## Ge0.625Cd0.375Se [Pnma], chemically disordered alloy
r²SCAN+rVV10 results
remark: The cell didn't keep the structure that is given, since its atoms moved up to 3.0 Å from their sites and it was strained by 4%, so its values are those of a distorted form
formation energy: -0.30 eV/atom

## CaSnTeO6 [P-31c]
r2SCAN results
formation energy: -1.95 eV/atom

## Sc0.733Sr0.267Ge [Cmcm], random alloy
r2SCAN results
formation energy: -0.72 eV/atom

## Ti(SeO3)2 [P2_1/c]
r2SCAN results
formation energy: -1.63 eV/atom

## Mg3V2O8 [Cmce]
r2SCAN results
formation energy: -2.84 eV/atom

## CoTaS4 [Pmn2_1]
r²SCAN+rVV10 results
formation energy: -0.86 eV/atom

## NiMgGeO4 [Fd-3m], chemically disordered alloy
r²SCAN+U results
formation energy: -2.13 eV/atom

## Cr3.75W1.25Si3 [I4/mcm], random alloy
r2SCAN results
formation energy: -0.17 eV/atom

## ScTe [P63/mmc]
r2SCAN results
formation energy: -1.32 eV/atom

## scheelite HfGeO4
r2SCAN results
formation energy: -2.83 eV/atom

## (Sc0.75In0.25)2Si2O7 [C2/m], chemically disordered alloy
r2SCAN results
formation energy: -3.21 eV/atom

## FeCo0.5Si0.5 [Pm-3m], chemically disordered alloy
r2SCAN results
formation energy: -0.12 eV/atom